The removal of one surface atom as GaBr3(g) on initially clean GaAs(110) after adsorption of 4.4 Br atoms per nm² (1.35 nm² slab cell) was studied in rev-vdW-DF2//r2SCAN+rVV10 (remark: not checked against measurements; a rebuilt layer, which a real surface needn't reach; an upper bound), where its removal energy at the easiest site found, with any ligands taken from the surface equals 2.80 eV.
The removal of one surface atom as SiF(g) on originally adsorbate-free Si(111) in the (2×2) adatom/rest-atom reconstruction, with 1.3 F nm⁻² added by adsorption (1.53 nm² slab cell) was studied in HSE06//r2SCAN+rVV10 (remark: not checked against measurements; an upper bound), where its removal energy at the easiest site found, with any ligands taken from the surface equals 4.34 eV.
Within rev-vdW-DF2//r2SCAN+rVV10, the removal of one surface atom as H2O(g) on initially bare rutile TiO2(110) surface at HBr coverage of 5.2 nm⁻² (1.15 nm² slab cell) (remark: not checked against measurements; a rebuilt layer, which a real surface needn't reach; an upper bound; sensitive to the slab's thickness) is found to have a removal energy at the easiest site found, with any ligands taken from the surface of 0.94 eV.
The removal of one surface atom as SiI(g) on initially bare 4H-SiC(11-20) after adsorption of 1.9 I per nm² (1.07 nm² slab cell) was studied in r2SCAN+rVV10 (remark: not checked against measurements; an upper bound), where its removal energy at the easiest site found, with any ligands taken from the surface equals 8.97 eV.
Within RPBE//r2SCAN+rVV10, the removal of one surface atom as RhBr3(g) on initially bare Rh(111), after adsorbing 16.1 Br per nm² (0.75 nm² cell) (remark: not checked against measurements; a rebuilt layer, which a real surface needn't reach; an upper bound; r2SCAN+rVV10's magnetism here may be an artefact) is found to have a removal energy at the easiest site found, with any ligands taken from the surface of 0.74 eV.
Within HSE06//r2SCAN+rVV10, the removal of one surface atom as CF(g) on diamond(111), with one H on each top C atom, after replacing 4.6 H per nm² by F (0.88 nm² cell) (remark: not checked against measurements; an upper bound) is found to have a removal energy at the easiest site found, with any ligands taken from the surface of 10.07 eV.
The removal of one surface atom as SiCl(g) on 2×1 dimer-reconstructed (100) face of Si0.5Ge0.5, with one Cl bonded to each dimer atom, once it has adsorbed 13.1 × 10¹⁴ O cm⁻² (1.23 nm² slab cell) was studied in rev-vdW-DF2//r2SCAN+rVV10 (remark: not checked against measurements; a rebuilt layer, which a real surface needn't reach; an upper bound; one random arrangement of the alloy), where its removal energy at the easiest site found, with any ligands taken from the surface equals 6.05 eV.
The removal of one surface atom as SiBr4(g) on initially bare NiSi(010), in the setting Pnma, whose b is the shortest axis, after adsorbing 14.2 Br per nm² (1.13 nm² cell) was studied in rev-vdW-DF2//r2SCAN+rVV10 (remark: not checked against measurements; a rebuilt layer, which a real surface needn't reach; an upper bound; the starting surface has a lower form), where its removal energy at the easiest site found, with any ligands taken from the surface equals 0.54 eV.
Within rev-vdW-DF2//r2SCAN+rVV10, the removal of one surface atom as NH3(g) on GaN(10-10) terminated by one OH per top Ga and one H per top N, loaded with 8.1 HF/nm² (0.99 nm² slab cell) (remark: not checked against measurements; a rebuilt layer, which a real surface needn't reach; an upper bound) is found to have a removal energy at the easiest site found, with any ligands taken from the surface of 1.48 eV.
The removal of one surface atom as AlF3(g) on HF-modified α-Al2O3(0001) (2.9 molecules/nm² adsorbed on the bare surface) (1.37 nm² slab cell) was studied in r2SCAN+rVV10 (remark: not checked against measurements; an upper bound), where its removal energy at the easiest site found, with any ligands taken from the surface equals 6.79 eV.
The removal of one surface atom as Zr(g) on initially clean ZrN(100) after adsorption of 7.2 S atoms per nm² (0.84 nm² slab cell) was studied in rev-vdW-DF2//r2SCAN+rVV10 (remark: not checked against measurements; a rebuilt layer, which a real surface needn't reach; an upper bound; the slab may be too thin), where its removal energy at the easiest site found, with any ligands taken from the surface equals 10.85 eV.
The removal of one surface atom as H2O(g) on rearranged configuration of clean monoclinic HfO2(001) after HBr adsorption at 11.4 molecules/nm² (1.05 nm² slab cell) was studied in rev-vdW-DF2//r2SCAN+rVV10 (remark: not checked against measurements; a rebuilt layer, which a real surface needn't reach; an upper bound), where its removal energy at the easiest site found, with any ligands taken from the surface equals 1.00 eV.
Within RPBE//r2SCAN+rVV10, the removal of one surface atom as ZrF4(g) on fluorinated m-ZrO2(001) (7.5 bridging F nm⁻²) after exchange of 0.9 O nm⁻² for 2 F apiece (1.07 nm² slab cell) (remark: not checked against measurements; a rebuilt layer, which a real surface needn't reach; an upper bound) is found to have a removal energy at the easiest site found, with any ligands taken from the surface of 2.13 eV.
The removal of one surface atom as PdO(g) on O-covered Pd(111) at a coverage of 11.4 O atoms/nm², starting from the clean surface (0.79 nm² slab cell) was studied in rev-vdW-DF2//r2SCAN+rVV10 (remark: not checked against measurements; a rebuilt layer, which a real surface needn't reach; an upper bound; its electronic state is in doubt; r2SCAN+rVV10's magnetism here may be an artefact), where its removal energy at the easiest site found, with any ligands taken from the surface equals 4.22 eV.
Within r2SCAN+rVV10, the removal of one surface atom as NH3(g) on a-Si2N2O with NH2, OH and NH at 1.7, 3.4 and 3.4 per nm² respectively, after adsorption of 3.4 HF per nm² (1.18 nm² slab cell) (remark: not checked against measurements; a rebuilt layer, which a real surface needn't reach; an upper bound; one patch of a glass that a learned potential made; the starting surface has a lower form) is found to have a removal energy at the easiest site found, with any ligands taken from the surface of 0.59 eV.
Within RPBE//r2SCAN+rVV10, the removal of one surface atom as GeS(g) on S-covered Ge(100) at 0.8 S atoms/nm², starting from the clean p(2×2) buckled-dimer surface (1.28 nm² slab cell) (remark: not checked against measurements; an upper bound) is found to have a removal energy at the easiest site found, with any ligands taken from the surface of 1.86 eV.